At the DD-PBE0 level, F interstitial defect in amorphous InGaZnO₄ (site of a twofold-coordinated fluoride anion at charge -1, F–Ga and F–Zn distances of 1.90 and 2.07 Å respectively, Fermi energy at the conduction band edge, with respect to ½F₂) (remark: a learned potential made the glass; not checked against measurements; one site in one model) shows a formation energy (charge -1) of -3.41 eV.
According to DFT-HSE06, one N atom replacing one O atom in amorphous Ga-Zn oxide (Ga:Zn atomic ratio 5:1) (O site with O–Ga bonds of 1.83, 1.84 and 1.92 Å before defect formation, εF at the CBM, μ = ½E(N₂) and ½E(O₂)) (remark: a learned potential made the glass; not checked against measurements, and a related check on crystals missed; one site in one model) has a formation energy (charge +1) of 6.78 eV and a formation energy (charge -1) of 2.77 eV.
At the optB88-vdW//rev-vdW-DF2 level, CH₂CCCHCHCHC adsorbed on the Rh (211) facet (remark: the same calculation in rev-vdW-DF2 missed its lab check) shows a formation energy (against CH4(g) and H2(g)) of 6.08 eV.
According to DFT-HSE06, a-Al₂O₃/a-InGaZn₄O₇ interface with a nearby oxygen vacancy (distance to interface 1 = 5.0 Å, in a-InGaZn₄O₇, neighbors 1 × Ga, 3 × Zn, EF − E_VBM(a-InGaZn₄O₇) = 0, μ from the O₂ molecule) (remark: one site in one model; includes a wider rearrangement of the stack; a lower structure may be missing; not checked against measurements) has a formation energy (charge +2) of -0.85 eV.